Calculated properties

Formula & Space group & System & Functional & Interaction energy of the pair (negative for attraction) [eV] \\
\hline
Al1 Pd2 Pt13 & Amm2 & close pair & EAM (force field) & -0.121 \\